Computed values

OH/NH-terminated β-Si3N4(0001) (6.0 OH nm⁻², 6.0 NH nm⁻²), band of the antisymmetric Si-N stretch of NH bonded to two Si (mixed with the Si-O stretch of OH bonded to Si; one mode per cell) at the reacting site before the step O-H* + HfCl4 → O-HfCl3* + HCl, 1.5 nm² cell
functional: r²SCAN+rVV10
remark: not checked against measurements
out-of-plane IR intensity per cell: 36 km/mol

Si0.5Ge0.5(100) with each dimer bearing OH at its Si end and H at its Ge end, on alternating sides from dimer to dimer along the row, band of the antisymmetric deformation of CH3 bonded to Si (6 modes per cell) at the reacting site after the step O-H* + SiMe3(NMe2) → O-SiMe3* + HNMe2, 1.2 nm² cell
functional: PBEsol
remark: not checked against measurements; one random arrangement of the alloy; the product may have lower forms
out-of-plane IR intensity per cell: 12 km/mol

adsorbate-free Ru(0001), band of the antisymmetric Ti-Cl stretch of Cl bonded to Ru and Ti (one mode per cell) at the reacting site after the step TiCl3* → TiCl2* + Cl* (earlier: TiCl4 dissociates at its bond to Cl), 1.0 nm² cell
functional: PBEsol
remark: not checked against measurements; the product may have lower forms
out-of-plane IR intensity per cell: 0.0 km/mol

silicon (001) (clean, 2x1 reconstruction), band of the wag of SnH2 bonded to Ge (one mode per cell) at the reacting site after the step SnH4(g) → SnH3* + H* (at neighbouring atoms of two dimers in one row (bare Si and bare Ge)), 2.4 nm² cell
functional: PBEsol
remark: not checked against measurements; the product may have lower forms
out-of-plane IR intensity per cell: 14 km/mol

amorphous SiO2 with 4.1 OH/nm², band of the antisymmetric C-H stretch of CH2 bonded to two C (mixed with the antisymmetric C-H stretch of CH2 bonded to C and Si; one mode per cell) at the reacting site before the step O-H* + O-Si(nPr)Cl2* → (O)2Si(nPr)Cl* + HCl (earlier: Si(nPr)Cl3 binds at O-H and loses Cl as HCl), 1.5 nm² cell
functional: PBEsol
remark: not checked against measurements; one small patch, and a learned potential made the glass; rough, from few k-points
infrared band strength per cell, summed over the two in-plane axes: 0.7 km/mol

hydroxylated m-HfO2(-111) (2.3 terminal OH and 2.3 μ-OH per nm²), band of the symmetric Hf-O stretch of OH bonded to two Hf (mixed with the bend of OH bonded to two Hf; Hf-O stretch of OH bonded to two Hf; 2 modes per cell) at the reacting site before the step O-H* + O-HfCl3* → (O)2HfCl2* + HCl (earlier: HfCl4 binds at O-H and loses Cl as HCl), 1.3 nm² cell
functional: PBEsol
remark: not checked against measurements; less sure, as it couples to atoms that were held
out-of-plane IR intensity per cell: 31 km/mol

hydroxylated α-Al2O3(0001), with 15.3 bridging OH per nm², band of the Al-O stretch of O bonded to two Al and Ru (mixed with the Ru-O stretch of O bonded to two Al and Ru; one mode per cell) at the reacting site after the step O-H* + RuCp2 → O-Ru(C5H5)* + CpH, 1.4 nm² cell
functional: rev-vdW-DF2
remark: not checked against measurements; the product may have lower forms
out-of-plane IR intensity per cell: 43 km/mol

germanium (001) (clean, 2x1 reconstruction), band of the wag of AsH2 bonded to Ge (one mode per cell) at the reacting site after the step AsH3(g) → AsH2* + H* (at the two atoms of one dimer (bare Ge and bare Ge)), 2.6 nm² cell
functional: r²SCAN+rVV10
remark: not checked against measurements; the product may have lower forms
out-of-plane IR intensity per cell: 4.0 km/mol

clean (001) surface of WO3 in the monoclinic phase, band of the symmetric Hf-Cl stretch of Cl bonded to Hf (one mode per cell) at the reacting site after the step HfCl4 → HfCl3* + Cl*, 1.1 nm² cell
functional: PBEsol
remark: not checked against measurements; the product may have lower forms; less sure, as it couples to atoms that were held; rough, from few k-points
infrared band strength per cell, summed over the two in-plane axes: 8.3 km/mol

OH-terminated monoclinic ZrO2(-111) (4.5 bridging OH nm⁻²), band of the symmetric Mo-O stretch of O bonded to Mo and Zr (one mode per cell) at the reacting site after the step O-H* + MoO2Cl2 → O-MoO2Cl* + HCl, 1.3 nm² cell
functional: PBEsol
remark: not checked against measurements; the product may have lower forms; rough, from few k-points
infrared band strength per cell, summed over the two in-plane axes: 180 km/mol

bare Co(0001), band of the twist of CH2 bonded to C and S (mixed with the rock of CH3 bonded to C; the lower in wavenumber of 2 such; one mode per cell) at the reacting site after the step EtSH → SEt* + H* (EtSH dissociates at a bond to H), 0.8 nm² cell
functional: r²SCAN+rVV10
remark: not checked against measurements; the product may have lower forms
out-of-plane IR intensity per cell: 0.7 km/mol

Ir(111), with a quarter layer of O in fcc hollows (2×2), band of the rock of CH2 bonded to C and Ir (mixed with the skeletal bend at C bonded to three C and Pt; one mode per cell) at the reacting site after the step Pt(MeCp)Me3 → C9H15Pt* + H* (Pt(MeCp)Me3 dissociates at a C-H bond of the ring's methyl), 1.0 nm² cell
functional: rev-vdW-DF2
remark: not checked against measurements; the product may have lower forms; less sure, as it couples to atoms that were held
out-of-plane IR intensity per cell: 0.1 km/mol

H/Si0.25Ge0.75(001)-(2×1) (covered except at the reacting site), band of the antisymmetric Si-B stretch of BH2 bonded to two Si (mixed with the motion of the slab's own bonds; one mode per cell) at the reacting site after the step B2H6(g) → BH3* + BH3(g) (at the two atoms of one dimer (bare Si and bare Si)), 2.5 nm² cell
functional: r²SCAN+rVV10
remark: not checked against measurements; the product may have lower forms
out-of-plane IR intensity per cell: 0.0 km/mol

AlN(10-10) with NH2 and H coadsorbed one per site on all first-layer Al and N atoms respectively, band of the rock of CH3 bonded to Si (mixed with the antisymmetric Si-C stretch of CH3 bonded to Si; the 3rd highest in wavenumber of 3 such; one mode per cell) at the reacting site after the step N-H* + SiMe3(NMe2) → N-SiMe3* + HNMe2, 0.9 nm² cell
functional: PBEsol
remark: not checked against measurements; the product may have lower forms
out-of-plane IR intensity per cell: 0.1 km/mol